Calculated properties

r2SCAN gives N on O's site in a stack of orthorhombic Hf0.5Zr0.5O2 between W(001) electrodes with 6.0 more O per nm² (outermost electrode layer at interface 1, site coordinated by 1 W + 2 Zr, 7.5×10¹³ cm⁻²) (remark: one site in one model; the defect moves or rebonds away from this site; includes another atom's leaving its site) a nearest-neighbor distance of the N atom, to W of 1.93 Å and a Q_Bader(N) of -1.49 e.